Simulation summary

1. amorphous Al2O3 on amorphous InGaZnO4, Ga atom (bonded to 3 O at 1.83 to 1.98 Å and 1 N at 1.89 Å; bonded to the added N; 3.9 Å into the amorphous InGaZnO4 from the interface) at an O vacancy with added N (charge -1; 2.5 Å into the amorphous InGaZnO4 from the interface) in a stack: HSE06 ΔSCF (remark: atoms' shifts narrowly missed their lab check; one small model of the interface; includes a wider rearrangement of the stack) EB − ⟨EB⟩ for Ga 2p (average taken inside the amorphous InGaZnO₄ without the defect) -0.54 eV
2. amorphous In-Ga mixed oxide with a molar In-to-Ga ratio of 3:1, Ga atom (neighbours O at 1.80, 1.83, 1.86 and 2.10 Å; nearest metal In at 2.92 Å; 3.09 Å from the defect) at an O vacancy (charge +2; the missing O was bonded to 2 In and 1 Ga; nearest metals In at 2.5 Å, In at 2.6 Å, Ga at 2.9 Å, Ga at 3.1 Å and In at 3.5 Å): HSE06 ΔSCF on r2SCAN geometries (remark: not checked against measurements; a learned potential made the glass; without the cell's charged background, about 0.2 eV higher per unit of positive charge) ΔEB(Ga 2p) with respect to the pristine-film Ga average 0.30 eV
3. amorphous In-Ga oxide (In:Ga = 2:1), Ga atom (neighbours O at 1.81, 1.85, 1.85 and 1.99 Å; nearest metal In at 3.05 Å; 2.32 Å from the defect) at an O vacancy (charge +2; the missing O was bonded to 1 In and 2 Ga; nearest metals Ga at 2.3 Å, Ga at 2.4 Å, In at 2.4 Å, Ga at 3.1 Å and Ga at 3.1 Å): r2SCAN ΔSCF (remark: not checked against measurements; a learned potential made the glass; the structure isn't a minimum in HSE06; includes a lasting rearrangement of the glass; without the cell's charged background, about 0.2 eV higher per unit of positive charge) ΔEB(Ga 2p) with respect to the pristine-film Ga average 0.63 eV
4. polar-oriented Al₀.₂₅Ga₀.₇₅N with SiO₂ overlayers, Ga atom (bonded to 4 N at 1.95 to 1.96 Å; 5.8 Å into the Al0.25Ga0.75N from the interface at the metal face (0001) of Al0.25Ga0.75N) in a stack: r2SCAN ΔSCF on HSE06 geometries (remark: atoms' shifts narrowly missed their lab check; one small model of the interface) Ga 2p binding energy shift relative to the average inside the Al₀.₂₅Ga₀.₇₅N layer -0.01 eV
5. amorphous 5:1:6 indium-gallium-zinc oxide, Ga atom (neighbours O at 1.82, 1.82, 1.84 and 1.88 Å; nearest metal Zn at 3.15 Å), no defects, quench #4: LAK ΔSCF on r2SCAN geometries (remark: not checked against measurements; a learned potential made the glass) ΔEB(Ga 2p) with respect to the pristine-film Ga average 0.04 eV
6. alpha-GaN, arsenic at the nitrogen position next to a gallium self-interstitial, charge +3, atom: Ga with 3 N at 1.96 to 1.98 Å, 6 Ga at 2.45 to 2.62 Å and 1 As at 2.46 Å, part of the defect: HSE06 ΔSCF on r2SCAN geometries (remark: such values missed their lab check, which had only other elements) ΔBE(Ga 2p) vs. defect-free bulk 2.69 eV
7. amorphous Ga₂O₃, Ga atom (neighbours O at 1.84, 1.89 and 1.90 Å; H at 1.56 Å; nearest metal Ga at 3.03 Å; 1.56 Å from the defect) at an O vacancy holding one H (charge +1; as H on metal; the missing O was bonded to 3 Ga; nearest metals Ga at 1.9 Å, Ga at 2.2 Å, Ga at 2.3 Å, Ga at 3.3 Å and Ga at 3.7 Å): r2SCAN ΔSCF (remark: not checked against measurements; a learned potential made the glass; without the cell's charged background, about 0.2 eV higher per unit of positive charge) ΔEB(Ga 2p) with respect to the pristine-film Ga average 0.28 eV
8. amorphous Ga-Zn mixed oxide with a molar Ga-to-Zn ratio of 5:1, Ga atom (with a share of the trapped electrons; neighbours O at 1.84, 1.95 and 1.95 Å; nearest metal Ga at 2.41 Å; 2.42 Å from the defect) at interstitial H (charge -1; as a hydroxyl; nearest metals Ga at 2.3 Å, Ga at 2.4 Å, Ga at 2.4 Å, Ga at 2.9 Å and Ga at 3.0 Å): HSE06 ΔSCF on r2SCAN geometries (remark: not checked against measurements; a learned potential made the glass; metals trap two of the electrons, and in HSE06 such forms are almost never as stable as charge +1; without the cell's charged background, about 0.2 eV higher per unit of positive charge) ΔEB(Ga 2p) with respect to the pristine-film Ga average -0.91 eV
9. amorphous 1:2:1 indium-gallium-zinc oxide, Ga atom (neighbours O at 1.83, 1.87 and 1.91 Å; H at 1.53 Å; nearest metal Ga at 3.13 Å; 1.53 Å from the defect) at an O vacancy holding one H (charge -1; as H on metal; the missing O was bonded to 1 In, 2 Ga and 1 Zn; nearest metals Ga at 1.6 Å, In at 1.8 Å, Ga at 2.1 Å, Zn at 2.6 Å and Zn at 3.6 Å): HSE06 ΔSCF on r2SCAN geometries (remark: not checked against measurements; a learned potential made the glass; metals trap two of the electrons, and in HSE06 such forms are almost never as stable as charge +1; without the cell's charged background, about 0.2 eV higher per unit of positive charge) ΔEB(Ga 2p) with respect to the pristine-film Ga average -0.68 eV
10. amorphous 1:4:1 indium-gallium-zinc oxide, Ga atom (with a share of the trapped electrons; neighbours O at 1.87, 1.89 and 1.93 Å; nearest metal In at 2.60 Å; 3.46 Å from the defect) at interstitial H (charge -1; as a hydroxyl; nearest metals Ga at 2.4 Å, Ga at 2.4 Å, Ga at 2.5 Å, In at 2.7 Å and In at 2.9 Å): HSE06 ΔSCF on r2SCAN geometries (remark: not checked against measurements; a learned potential made the glass; metals trap two of the electrons, and in HSE06 such forms are almost never as stable as charge +1; includes a lasting rearrangement of the glass; without the cell's charged background, about 0.2 eV higher per unit of positive charge) ΔEB(Ga 2p) with respect to the pristine-film Ga average -0.43 eV
11. amorphous InGaZnO4 of low density (5.53 g/cm³), Ga atom (with a share of the trapped electrons; neighbours O at 1.86, 1.87 and 1.88 Å; nearest metal Ga at 2.40 Å; 2.53 Å from the defect) at an O vacancy holding one H (charge -1; as H on metal; the missing O was bonded to 1 In and 2 Ga; nearest metals Ga at 1.6 Å, In at 2.1 Å, Ga at 2.5 Å, Zn at 3.4 Å and In at 3.5 Å): LAK ΔSCF on r2SCAN geometries (remark: not checked against measurements; a learned potential made the glass; metals trap two of the electrons, and in HSE06 such forms are almost never as stable as charge +1; includes a lasting rearrangement of the glass; without the cell's charged background, about 0.2 eV higher per unit of positive charge) ΔEB(Ga 2p) with respect to the pristine-film Ga average -0.69 eV
12. amorphous In-Ga-Zn oxide (In:Ga:Zn = 1:3:6), Ga atom (with a share of the trapped electrons; neighbours O at 1.86, 1.89 and 1.91 Å; nearest metal Ga at 2.50 Å; 1.34 Å from the defect) at an O vacancy (charge 0; the missing O was bonded to 2 Ga and 1 Zn; nearest metals Ga at 1.3 Å, Ga at 1.7 Å, Zn at 2.3 Å, Ga at 3.1 Å and Zn at 3.1 Å): HSE06 ΔSCF on r2SCAN geometries (remark: not checked against measurements; a learned potential made the glass) ΔEB(Ga 2p) with respect to the pristine-film Ga average -0.37 eV
13. amorphous Ga-Zn mixed oxide with a molar Ga-to-Zn ratio of 2:1, Ga atom (neighbours O at 1.85, 1.93, 2.02 and 2.03 Å; H at 1.61 Å; nearest metal Ga at 2.72 Å; 1.61 Å from the defect) at an O vacancy holding one H (charge +1; as H on metal; the missing O was bonded to 3 Ga; nearest metals Ga at 1.9 Å, Ga at 2.4 Å, Ga at 2.6 Å, Ga at 3.0 Å and Zn at 3.3 Å): r2SCAN ΔSCF (remark: not checked against measurements; a learned potential made the glass; includes a lasting rearrangement of the glass; without the cell's charged background, about 0.2 eV higher per unit of positive charge) ΔEB(Ga 2p) with respect to the pristine-film Ga average -0.98 eV
14. cation-terminated In₀.₅Ga₀.₅As(001)/Al₂O₃ heterostructure, Ga atom (bonded to 2 O at 1.90 to 1.93 Å and 2 As at 2.42 to 2.47 Å; 1.0 Å into the In0.5Ga0.5As from the interface) in a stack: PBEsol ΔSCF on HSE06 geometries (remark: atoms' shifts narrowly missed their lab check; one small model of the interface; the alloy is an ordered stand-in) Ga 2p binding energy shift relative to the average inside the In₀.₅Ga₀.₅As layer 0.11 eV, initial-state Ga 2p CLS (vs. In₀.₅Ga₀.₅As interior average) -0.42 eV, electronic relaxation contribution to the Ga 2p BE shift from the average over interior gallium atoms of the In₀.₅Ga₀.₅As 0.53 eV
15. alpha-Al₂O₃, fluorine at the oxygen position next to gallium at the aluminum position, charge -1, atom: Ga with 5 O at 2.02 to 2.49 Å and 1 F at 2.31 Å, part of the defect: PBEsol ΔSCF on r2SCAN geometries (remark: such values missed their lab check, which had only other elements) Ga 2p BE shift referenced to the gallium-on-aluminum defect with charge 0 -2.30 eV
16. amorphous 2:3:1 indium-gallium-zinc oxide, Ga atom (with a share of the trapped electrons; neighbours O at 1.88, 1.89, 1.96 and 2.02 Å; nearest metal In at 2.63 Å; 1.99 Å from the defect) at an O vacancy (charge 0; the missing O was bonded to 1 In and 2 Ga; nearest metals In at 1.4 Å, Ga at 2.0 Å, Ga at 2.5 Å, Zn at 3.5 Å and Ga at 3.5 Å): r2SCAN ΔSCF (remark: not checked against measurements; a learned potential made the glass) ΔEB(Ga 2p) with respect to the pristine-film Ga average -0.69 eV
17. HfO₂ on InGaZnO₄ (both amorphous), Ga atom (bonded to 3 O at 1.87 to 1.94 Å and 1 In at 2.70 Å; 1.7 Å from the defect's centre; 6.8 Å into the amorphous InGaZnO4 from the interface) at an O vacancy (charge 0; 5.2 Å into the amorphous InGaZnO4 from the interface) in a stack: r2SCAN ΔSCF on HSE06 geometries (remark: atoms' shifts narrowly missed their lab check; one small model of the interface) EB − ⟨EB⟩ for Ga 2p (average taken inside the amorphous InGaZnO₄ without the defect) -0.35 eV
18. a-SiO₂/β-Ga₂O₃(010), Ga atom (bonded to 5 O at 1.77 to 2.02 Å; 0.5 Å into the amorphous SiO2 from the interface) in a stack: r2SCAN ΔSCF on HSE06 geometries (remark: atoms' shifts narrowly missed their lab check; one small model of the interface; includes this model's interface dipole) Ga 2p core-level shift relative to the mean binding energy inside the β-Ga₂O₃ 0.93 eV
19. amorphous 3:1:1 indium-gallium-zinc oxide, Ga atom (neighbours O at 1.86, 1.90, 1.97 and 2.03 Å; H at 1.67 Å; nearest metal Zn at 2.94 Å; 1.67 Å from the defect) at an O vacancy holding two H (charge +2; as one H on metal and a hydroxyl; the missing O was bonded to 3 In and 1 Ga; nearest metals Ga at 1.7 Å, In at 2.3 Å, In at 2.6 Å, In at 2.9 Å and In at 3.3 Å): HSE06 ΔSCF on r2SCAN geometries (remark: not checked against measurements; a learned potential made the glass; without the cell's charged background, about 0.2 eV higher per unit of positive charge) ΔEB(Ga 2p) with respect to the pristine-film Ga average 0.16 eV
20. polar-oriented GaN with SiO₂ overlayers, Ga atom (bonded to 1 H at 1.54 Å and 3 O at 1.87 to 1.92 Å; bonded to the added H; 2.2 Å into the amorphous SiO2 from the interface at the N face (000-1) of GaN) at interstitial H (charge -1; 3.7 Å into the amorphous SiO2 from the interface at the N face (000-1) of GaN) in a stack: HSE06 ΔSCF (remark: atoms' shifts narrowly missed their lab check; one small model of the interface; not converged with the cell's size) Ga 2p core-level shift relative to the same atom in the defect-free structure -1.19 eV
21. amorphous In-Ga mixed oxide with a molar In-to-Ga ratio of 1:2, Ga atom (with a share of the trapped electrons; neighbours O at 1.84, 1.84 and 1.94 Å; nearest metal In at 2.70 Å; 3.44 Å from the defect) at interstitial H (charge -1; as a hydroxyl; nearest metals In at 2.6 Å, In at 2.8 Å, Ga at 2.9 Å, Ga at 3.0 Å and Ga at 3.4 Å): r2SCAN ΔSCF (remark: not checked against measurements; a learned potential made the glass; metals trap two of the electrons, and in HSE06 such forms are almost never as stable as charge +1; without the cell's charged background, about 0.2 eV higher per unit of positive charge) ΔEB(Ga 2p) with respect to the pristine-film Ga average -0.41 eV
22. amorphous 1:3:2 indium-gallium-zinc oxide, Ga atom (neighbours O at 1.87, 1.91 and 1.92 Å; H at 1.62 Å; nearest metal Zn at 2.88 Å; 1.62 Å from the defect) at an O vacancy holding one H (charge +1; as H on metal; the missing O was bonded to 1 Ga and 3 Zn; nearest metals Ga at 1.7 Å, Zn at 2.1 Å, Zn at 2.1 Å, Zn at 2.3 Å and Ga at 3.0 Å): HSE06 ΔSCF on r2SCAN geometries (remark: not checked against measurements; a learned potential made the glass; without the cell's charged background, about 0.2 eV higher per unit of positive charge) ΔEB(Ga 2p) with respect to the pristine-film Ga average 0.50 eV
23. amorphous 3:1:2 indium-gallium-zinc oxide, Ga atom (neighbours O at 1.87, 1.89, 1.91, 1.97 and 2.07 Å; nearest metal Ga at 2.95 Å), no defects, quench #4: LAK ΔSCF on r2SCAN geometries (remark: not checked against measurements; a learned potential made the glass) ΔEB(Ga 2p) with respect to the pristine-film Ga average -0.30 eV
24. 3C-GaP, nitrogen at the phosphorus position, charge 0, atom: Ga with 1 N at 2.05 Å and 3 P at 2.40 Å, 2.1 Å from the defect: HSE06 ΔSCF on r2SCAN geometries (remark: such values missed their lab check, which had only other elements) ΔBE(Ga 2p) vs. defect-free bulk 0.27 eV